DFT results

monoclinic hafnium dioxide (P21/c), nitrogen at an interstitial site paired with nitrogen at an interstitial site; r²SCAN (remark: N_i–N_i(+6) may not be converged); metastable (6+/5+) charge transition level above the VBM -0.23 eV